reaction Hf(N(CH3)2)(Cp)* → Hf(Cp)* + N(CH3)2* on Hf/N-terminated HfN(100) by rev-vdW-DF2 (remark: this method puts whole depositions too far uphill) -> surface reaction energy ΔE, each adsorbate in its own cell 1.18 eV
hydrogen-covered silicon (111) surface, reaction Ga(CH3)3(g) + H* → Ga(CH3)2* + CH4(g) (exchange with a surface group; the two bonds swap partners) at a surface Si atom, 1.15 nm² simulation cell by transition-state theory on r2SCAN+rVV10 (remark: not checked against measurements) -> log₁₀ of the rate of crossing the barrier from the gas, per free site, in s⁻¹, at p = 1 Torr and T = 400 °C -6.1, log₁₀ of the rate of crossing the barrier from the gas, per free site, in s⁻¹, at p = 1 Torr and T = 600 °C -4.7, log₁₀ of the rate of crossing the barrier from the gas, per free site, in s⁻¹, at p = 1 Torr and T = 800 °C -3.7, log₁₀ of the rate of crossing the barrier from the gas, per free site, in s⁻¹, at p = 1 Torr and T = 1000 °C -3.0, log10(k/s⁻¹) from the adsorbed state at 400 °C 3.4, log10(k/s⁻¹) from the adsorbed state at 600 °C 5.3
Cr-doped layered hexagonal GaN (8.33% of cation sites, layers held flat), fully relaxed, single Ga₄₄Cr₄N₄₈ SQS by DFT-LDA (remark: not checked against measurements) -> a-axis lattice constant 3.298 Å, c 4.587 Å
amorphous mixed oxide of indium, gallium and zinc in the atomic proportions 2:1:1, In atom (neighbours O at 2.05, 2.16, 2.22 and 2.44 Å; nearest metal In at 3.11 Å; 1.83 Å from the defect) with the most spin in its sphere at an O vacancy with one H 2.4 Å away (charge 0; as H on metal; the missing O was bonded to 1 In and 2 Ga; the metals nearest to the vacant site are In at 1.8 Å, In at 2.4 Å, Ga at 2.6 Å, Zn at 3.0 Å and Ga at 3.5 Å) by r2SCAN meta-GGA (remark: a learned potential made the glass; this form is never the stable one in HSE06) -> s-projected atomic spin population (PAW sphere) 0.176 electrons, atomic p spin population (PAW sphere) 0.101 electrons, d-orbital spin population in the atom's PAW sphere -0.002 electrons
the aqueous cleavage of the Si-F bond of Si(OH)3-F by OH⁻, 6 further explicit waters, etchant at 1 mol/L, associative path by LC-ωPBE-D3(BJ)/SMD//B3LYP-D4 (remark: this method missed its lab check) -> reactant-complex free energy at 25 °C, referenced to the free reactants -29.1 kJ mol⁻¹, free energy of TS1 (Si–O formation with H transfer) relative to the isolated reactants at 25 °C 32.3 kJ mol⁻¹, ΔG of the adduct intermediate with respect to the separate reactants at 25 °C -20.0 kJ mol⁻¹, G_rel(TS2) at 25 °C (Si–F bond rupture, isolated reactants = 0) 1.2 kJ mol⁻¹, G_rel of the product complex (25 °C, reference: infinitely separated reactants) -43.1 kJ mol⁻¹
gaseous Ni(C2Me2)(CO)3, name: (2-butyne)tricarbonylnickel by G0W0@ωB97X-D3(BJ)//ωB97X-D3(BJ) (remark: not checked against measurements) -> binding energy of occupied level 19, counted from the highest, with levels of like energy grouped 25.4 eV, binding energy of occupied level 20, counted from the highest, with levels of like energy grouped 34.6 eV
AlSb, substitutional Mn impurity at the Al site, -1 charge state with 5 unpaired e⁻, excluding scattering by free carriers by r2SCAN + T-matrix and Boltzmann transport (remark: this method missed its lab check on dopants that give free carriers; the defect's scattering is probably a little low; leaves out scattering by the defect's spin or reorientation) -> lattice thermal conductivity at 300 K for a defect concentration of 1 × 10¹⁷ cm⁻³ 62.7 W m-1 K-1, lattice thermal conductivity at 300 K for a defect concentration of 1 × 10¹⁸ cm⁻³ 61.7 W m-1 K-1, κL at 300 K with 1 × 10¹⁹ defects/cm³ 54.3 W m-1 K-1, lattice thermal conductivity κL (300 K, 1e20 defects/cm³) 31.7 W m-1 K-1, lattice thermal conductivity at 300 K for a defect concentration of 1 × 10²¹ cm⁻³ 12.3 W m-1 K-1
near-interfacial V_O in an amorphous Y₂O₃/SiO₂ bilayer, both layers amorphous, 3.0 Å from interface 1 in a-SiO₂, coordinated by 2 Si by r2SCAN meta-GGA (remark: one site in one model; shallow levels aren't counted; a nearby site is lower; a lower state of another sort isn't counted; includes a wider rearrangement of the stack) -> q(EF = E_VBM), a-Y₂O₃ 2 e, thermodynamically stable charge state for EF at the a-Y₂O₃ CBM 0.00 e
amorphous In-Ga-Zn oxide (In:Ga:Zn = 3:2:1), O atom (neighbours Ga at 1.82 Å (which has 4 O), In at 2.11 Å (5 O), In at 2.12 Å (6 O); 2.75 Å from the defect) at an O vacancy (charge +2; the missing O was bonded to 1 In and 2 Ga; nearest metals In at 2.2 Å, Ga at 2.4 Å, Ga at 3.2 Å, In at 3.7 Å and Ga at 3.8 Å) by HSE06 on r2SCAN geometries (remark: such values missed their lab check; a learned potential made the glass; the sign means little, as η is near 1) -> NQCC C_Q for ¹⁷O -3.53 MHz, quadrupole asymmetry parameter η 0.97
AlH(CH₃)₂* dissociation to AlH(CH₃)* and CH₃* on Al-precovered, Al-terminated RuAl(100) (14.9 added atoms/nm²), periodic surface cell of 1.07 square nanometres by optB88-vdW//rev-vdW-DF2 (remark: the same calculation in rev-vdW-DF2 missed its lab check on clean surfaces' barriers; the barrier may be too high, as the path starts above the reactants' lowest state; the layer is metastable; further bonds break past the saddle) -> reaction barrier measured from the adsorbed reactant 0.56 eV, Ea,rev (from separately adsorbed products) 0.59 eV, transition-state energy referenced to the vapor-phase reactant -0.95 eV, change in apparent activation energy relative to the clean surface, both measured from the gas phase 0.37 eV
tetragonal (P42/nmc) phase of Hf₀.₅Zr₀.₅O₂ doped with Ba on 6.25% of cation sites, with 3.12% of the O sites vacant for charge compensation, epitaxially strained to the (001) plane of the polar phase at 0% biaxial strain, in its own lowest-energy orientation, single Hf₁₅Zr₁₅Ba₂O₆₂ SQS by DFT (PBEsol) (remark: not checked against measurements; the tetragonal cell is distorted, and is tetragonal only on average) -> ⟨ε∞⟩ 5.24
hydroxylated α-quartz SiO₂(0001) (9.7 geminal silanols/nm²), etch step (*O)SiF3 + SF4(g) → *OSF3 + SiF4(g) (SF4 breaking the last Si-O back bond; once the site has reacted with 1 HF), lateral cell size: 1.44 nm² by transition-state theory on rev-vdW-DF2//r2SCAN+rVV10 (remark: r2SCAN+rVV10 missed its lab check on barriers; the saddle may be that of another motion) -> base-10 logarithm of the reaction rate in s⁻¹ per unoccupied site, starting from the gaseous reactant at 1 Torr and 25 °C -19.5, base-10 logarithm of the reaction rate in s⁻¹ per unoccupied site, starting from the gaseous reactant at 1 Torr and 250 °C -10.9, base-10 logarithm of the reaction rate in s⁻¹ per unoccupied site, starting from the gaseous reactant at 1 Torr and 600 °C -6.1, log10 of the barrier-crossing rate constant in s⁻¹, from an intermediate, at 25 °C -10.2, log10 of the barrier-crossing rate constant in s⁻¹, from an intermediate, at 250 °C 0.0, log10 of the barrier-crossing rate constant in s⁻¹, from an intermediate, at 600 °C 5.3
Ti2CN (I41/amd), interstitial Cd, an ordered alloy by PBEsol on r2SCAN geometries (remark: not checked against measurements; it pushes an atom of N off its site) -> heat of solution of Cd from bulk cadmium 11.58 eV
lone In adatom on an octahedrally coordinated (1T) ZrS₂ monolayer by transition-state theory on r2SCAN+rVV10 (remark: this method missed its lab check on barriers; may depend on the cell and k-mesh; only a scale, as the barrier is under 3 kT) -> k_hop per path along the easiest direction (T = 250 °C) 8.5e+10 s⁻¹, k_hop per path along the easiest direction (T = 400 °C) 1.5e+11 s⁻¹
bare wurtzite ZnO(101̄0) surface, Cl atom (in Cl3Si; bonded to Si; Cl-Si 2.07 Å; one of 2 alike) of the adsorbed product of the step Si2Cl6 → SiCl3* + SiCl3* (SiCl3 = trichlorosilyl), θ = 0.75 nm⁻² by r2SCAN on r2SCAN+rVV10 geometries (remark: the product may have lower forms) -> ground-state q_Bader(Cl) -0.74 e, Bader atomic charge q(Cl) in the core-hole final state, hole charge counted 0.00 e, adsorbate's uptake of Bader electrons in response to core ionisation (overstates the charge transfer) 0.25
amorphous form of Ga₂O₃, O atom (bonded to 3 Ga at 1.84 to 2.00 Å), pristine, quenched model 7 by r2SCAN meta-GGA (remark: such values missed their lab check; a learned potential made the glass) -> NQCC C_Q for ¹⁷O 5.99 MHz, quadrupole asymmetry parameter η 0.30
amorphous In-Ga-Zn oxide (In:Ga:Zn = 2:1:3), 36 Zn atoms, defect-free, quenched sample 6 by HSE06 on r2SCAN geometries (remark: such values missed their lab check; a learned potential made the glass) -> mean abs(C_Q) of Zn-67 over all sites 21.8 MHz, mean absolute ⁶⁷Zn C_Q of the 26 ZnO4 sites 22.6 MHz, mean absolute ⁶⁷Zn C_Q of the 10 ZnO5 sites 19.8 MHz
one Hf atom on free-standing monolayer 1H-MoS₂ with O substituting both S atoms of one column, adsorbed state, 81-atom supercell of the sheet by r2SCAN+rVV10 -> HOMO energy referenced to vacuum at the atom-bearing face -5.40 eV, E_LUMO − E_vac (atom side) -4.15 eV
dication [Hg(C₃H₄N₂)₂(H₂O)₂]²⁺ in water, roughly seesaw, singlet, ligand bound by 2 ring N, protonated at ring N ×2; ligand, in any protonation state: imidazole by B3LYP-D4/C-PCM with no outer waters -> Hg-N(ring) coordination bond length 2.056 Å, shortest mercury–water bond length 2.731 Å, largest Hg–Ow bond distance 2.738 Å
Ni interstitial in a-LaAlO₃, averaged over the lowest-energy site in each cell by r2SCAN+rVV10 on r2SCAN geometries (remark: not checked against measurements; a learned potential made the glass) -> transition level ε(+3/+2) measured from the VBM 0.31 eV, transition level ε(+2/+1) measured from the VBM 2.24 eV, transition level ε(+1/0) measured from the VBM 2.56 eV
amorphous form of In₂O₃, In atom (bonded to 5 O; 3.60 Å from the defect) at an O vacancy (charge +2; the missing O was bonded to 4 In; nearest metals In at 2.2 Å, In at 2.6 Å, In at 2.7 Å, In at 2.8 Å and In at 3.6 Å) by HSE06 on r2SCAN geometries (remark: such values missed their lab check, which had only other elements; a learned potential made the glass; includes a lasting rearrangement of the glass) -> ¹¹⁵In quadrupole coupling C_Q (eQV_zz/h) -220 MHz
β-Si₃N₄(0001) with 6.0 × 10¹⁴ NH₂/cm² and 6.0 × 10¹⁴ NH/cm², etch step (*N)2(*NH)Sn(NH2) + HF(g) → (*N)2(*NH)SnF + NH3(g) (HF replacing NH2; Sn in place of the reacting Si atom), lateral cell size: 1.50 nm² by transition-state theory on HSE06-D3(BJ)//r2SCAN+rVV10 with a ωB97M-V cluster correction (remark: r2SCAN+rVV10 missed its lab check on barriers) -> base-10 logarithm of the reaction rate in s⁻¹ per unoccupied site, starting from the gaseous reactant at 1 Torr and 600 °C 4.8, log10(k/s⁻¹) for barrier crossing from the adsorbed state at 25 °C 7.4, log10(k/s⁻¹) for barrier crossing from the adsorbed state at 250 °C 9.6, log10(k/s⁻¹) for barrier crossing from the adsorbed state at 600 °C 10.8
zincblende ZnS(110) surface with one H₂S adsorbed per surface Zn atom and 1/3 of the molecules dissociated to SH + H, band of the rock of SH2 bonded to Zn (mixed with the wag of SH2 bonded to Zn; the lower in wavenumber of 2 such; 2 modes per cell) at the reacting site before the step S-H* + HfCl4 → S-HfCl3* + HCl, slab model with a cell area of 1.2 nm² by DFT (PBEsol) (remark: not checked against measurements; rough, from few k-points) -> IR band intensity per simulation cell (sum over both field directions parallel to the surface) 41 km/mol
hydroxylated MgO(111), with 13.1 bridging OH per nm², reaction O-H* + SiH3(NiPr2) → O-SiH3* + HNiPr2 (first ligand exchange), computational cell spanning 0.91 nm^2 by r2SCAN+rVV10 (remark: this method missed its lab check on barriers; a higher saddle may lie on the way; a lower path may exist) -> transition-state energy above the adsorbed reactants 0.83 eV, energy of the transition state with respect to the infinitely separated reactants 0.27 eV, transition-state energy relative to the adsorbed products 1.95 eV, effective activation barrier E_eff (maximum height of any state above any preceding state, desorption included) 0.83 eV
one In atom on free-standing monolayer 1H-MoS₂ with one S vacancy in the top face, under 6% biaxial tensile strain, adsorbed from above by r2SCAN+rVV10 -> net Bader charge of In 0.49 e, site-projected moment of In (Hirshfeld scheme) 0.66 Bohr magnetons, spin moment of the whole cell (N↑ − N↓) 3 Bohr magnetons, closest In–Mo distance 3.07 Å
Si dangling-bond defect of the Si_2O≡Si type near the interface of HfO₂ on Si(001), 0.6 Å into the Si from interface 2, the lower (001) face of Si against HfO2, total charge 0, reaction: Si• + H2 → Si-H + H by HSE06 hybrid DFT (remark: one path at one site in one model; this method missed its lab check) -> ΔE(∞), reactants and products each at infinite separation 0.96 eV
monolayer puckered SnS (free-standing) containing Si_Sn by HSE06 hybrid DFT (remark: the defect holds the carrier little better than the perfect sheet does; the same atoms are lower as another defect; one charge is never the lowest in HSE06 (negative U); such values missed their lab check) -> transition level ε(0/-1) measured from the VBM 2.37 eV, transition level ε(0/-1) measured down from the CBM -0.14 eV, vacuum-aligned ε(0/-1) -2.84 eV
trigonal Nb₂N (P3̄1m, no. 162), Li hopping between interstitial positions by RPBE on r2SCAN geometries (remark: not checked against measurements) -> migration energy in the (001) plane 1.31 eV, Em (3D) 1.44 eV, solution energy at the highest saddle point, relative to bulk Li 4.97 eV
hydrogen interstitial defect in a-Sn-Zn-O, Sn/Zn = 1/1, realization no. 3 of the 155-atom cell by HSE06 + transition-state theory with r2SCAN prefactors (remark: a learned potential made the glass; the activation energy is too high, to judge by measurements on In-Ga-Zn oxides) -> activation energy for defect diffusion (charge +1, 100–400 °C) 1.01 eV, Arrhenius pre-exponential of the diffusivity as log10(D0 in cm²/s), q = +1, T = 100–400 °C -2.3
amorphous In-Zn oxide (In:Zn = 2:1), O atom (bonded to 2 In and 1 Zn; 3.32 Å from the defect) at an O vacancy with one H 2.7 Å away (charge -1; as H on metal; the missing O was bonded to 3 In and 1 Zn; the metals nearest to the vacant site are In at 1.5 Å, In at 2.1 Å, Zn at 2.2 Å, In at 2.4 Å and In at 3.7 Å) by r2SCAN meta-GGA (remark: such values missed their lab check; a learned potential made the glass; it may ionize in a larger cell; metals trap two of the electrons, and in HSE06 such forms are almost never as stable as charge +1) -> NQCC C_Q for ¹⁷O 5.15 MHz, quadrupole asymmetry parameter η 0.46
NO at the clean hexagonal La₂O₃(0001) surface, molecularly adsorbed at 0.83 per nm² by RPBE-D3//r2SCAN+rVV10 (remark: not checked against measurements) -> adsorption energy, defined as E(adsorbate/surface) − E(surface) − E(free adsorbate) -0.23 eV
amorphous mixed oxide of indium, gallium and zinc in the atomic proportions 2:3:1, O atom (bonded to 3 In and 1 Zn at 2.04 to 2.20 Å), pristine, quenched model 7 by HSE06 on r2SCAN geometries (remark: such values missed their lab check; a learned potential made the glass; the sign means little, as η is near 1) -> NQCC C_Q for ¹⁷O -2.08 MHz